First-principles data

## tetragonal N2 Ni1 Zr2 (I4/mmm)
r2SCAN results
Im ε_inter at ħω = 0.5 eV: 19
Im ε_inter at ħω = 0.75 eV: 14
Im ε_inter at ħω = 1 eV: 9.7
Im ε_inter at ħω = 1.25 eV: 8.7
Im ε_inter at ħω = 1.5 eV: 8.8
Im ε_inter at ħω = 2 eV: 10

## tetragonal Bi3 Ni4 Sb5 Y4 (P-4m2)
r2SCAN results
Im ε_inter at ħω = 0.5 eV: 101
Im ε_inter at ħω = 0.75 eV: 46
Im ε_inter at ħω = 1 eV: 29
Im ε_inter at ħω = 1.25 eV: 16
Im ε_inter at ħω = 1.5 eV: 11
Im ε_inter at ħω = 2 eV: 10